DFT results

Calculations on a neutral Al vacancy (site 3 of 6) in Ir3RhAl6 [P3m1] (30-atom cell, from the pure elements) with PET-OMat-S (machine-learned potential) yield a formation energy of 3.29 eV.

Calculations on a neutral Pb-on-S antisite in Pb2STe [R-3m] (32-atom cell, from the pure elements) with r²SCAN yield a formation energy of 3.08 eV.

Calculations on the v_Y[0] defect in intermetallic Y₂Rh₃Cu [R3̄m] (supercell size: 24 atoms, reference: pure elements) with PET-MAD-S 1.6 (machine-learned potential) yield a formation energy of 2.58 eV.

Calculations on a neutral Ni vacancy in WPt2Ni2 [C2/m] (30-atom cell, from the pure elements) with GGA-PBEsol yield a formation energy of 1.74 eV.

With r²SCAN, we obtain for the v_Ru[0] defect in intermetallic RuPd₇ [Fm3̄m] (Ru-rich environment, 32 atoms per supercell) (remark: doubtful) a formation energy of 0.29 eV.

With PET-MAD-S 1.6 (machine-learned potential), we obtain for the v_Ba[0] defect in intermetallic BaPt₄In [F4̄3m] (supercell size: 24 atoms, reference: pure elements) a formation energy of 0.83 eV.

Calculations on the Cdᵢ[0] defect in magnesium cadmium zinc oxide MgCd₄Zn₃O₈ [P3m1] (supercell size: 48 atoms, reference: pure elements) with BEEF-vdW (remark: doubtful: it includes the strain energy of another functional's geometry) yield a formation energy of 2.90 eV.

Calculations on the v_Pd[0] defect in intermetallic Sr₂PdAl [R3m] (supercell size: 28 atoms, reference: pure elements) with r²SCAN yield a formation energy of 2.27 eV.

With r²SCAN, we obtain for a neutral Rh vacancy (11-fold site) in CaRh6Ge3Sb [P-6m2] (33-atom cell, from the pure elements) a formation energy of 1.59 eV.

With HSE, we obtain for a neutral O vacancy (next to 1 In, 1 Mo and 1 Sb) in MoIn2SbO8 [Cmmm] (24-atom cell, from the pure elements) (remark: not the ground state; doubtful) a formation energy of 3.63 eV.

With PET-OMAD-S (machine-learned potential), we obtain for a neutral Ir-on-W antisite (site 2 of 2) in WIrRh2 [Amm2] (32-atom cell, from the pure elements) a formation energy of 1.72 eV.

With PET-MAD-S 1.6 (machine-learned potential), we obtain for the Bᵢ[0] defect in intermetallic BaCa₄Zn [P4/mmm] (supercell size: 24 atoms, reference: pure elements) a formation energy of 0.88 eV.

With PET-OMat-S (machine-learned potential), we obtain for the v_C[0] defect (site 2 of 2) in Ti₅C₄O [R3̄m] (supercell size: 40 atoms, reference: pure elements) a formation energy of 0.80 eV.

With r2SCAN+D3(BJ)-ATM, we obtain for a neutral F vacancy (site 3 of 3) in ZnInF5 [C2/c] (28-atom cell, from the pure elements) (remark: doubtful: it includes the strain energy of another functional's geometry) a formation energy of 4.90 eV.

With DFT-LDA, we obtain for the Pb_Se[0] defect in Li₂PbGeSe₄ [I4̄2m] (supercell size: 32 atoms, reference: pure elements) (remark: doubtful: it includes the strain energy of another functional's geometry) a formation energy of 2.15 eV.

Calculations on the Ti_Si[0] defect in titanium platinum silicide TiPtSi [Pnma] (supercell size: 24 atoms, reference: pure elements) with HSE (remark: doubtful: it includes the strain energy of another functional's geometry) yield a formation energy of 2.73 eV.

Calculations on the Au_Bi[0] defect in intermetallic Mg₆AuBi₂ [P6̄2m] (supercell size: 27 atoms, reference: pure elements) with DFT-LDA (remark: doubtful: it includes the strain energy of another functional's geometry) yield a formation energy of 0.01 eV.

With GGA-PBEsol, we obtain for a neutral Sr vacancy in SrCaNI [P-6m2] (32-atom cell, from the pure elements) a formation energy of 4.78 eV.

With GGA-PBEsol, we obtain for the In_Zn[0] defect in intermetallic Au₂Zn₂In [P4/mbm] (supercell size: 30 atoms, reference: pure elements) a formation energy of 0.36 eV.

Calculations on the v_Al[0] defect (site 3 of 3) in Al₆PAs₅ [P4̄m2] (supercell size: 48 atoms, reference: pure elements) with r²SCAN (remark: doubtful: the cell, or its vacuum, may be too small for this result) yield a formation energy of 3.96 eV.

With GGA-PBEsol, we obtain for the Baᵢ[0] defect in barium iridium palladium oxide BaIrPdO₆ [P312] (supercell size: 27 atoms, reference: pure elements) (remark: doubtful) a formation energy of -3.66 eV.

Calculations on a neutral Sc vacancy in Sc2FeAu [P4/mmm] (32-atom cell, from the pure elements) with PET-OMat-S (machine-learned potential) yield a formation energy of 2.94 eV.

Calculations on the v_Y[0] defect (6-fold site) in yttrium oxide YO [R3̄m] (Y-rich environment, 28 atoms per supercell) with r2SCAN+D3(BJ)-ATM yield a formation energy of 5.88 eV.

With r2SCAN+SOC, we obtain for the v_Ir[0] defect (site 1 of 2) in Ir [C2/m] (supercell size: 27 atoms, reference: pure elements) (remark: doubtful: it includes the strain energy of another functional's geometry) a formation energy of 1.47 eV.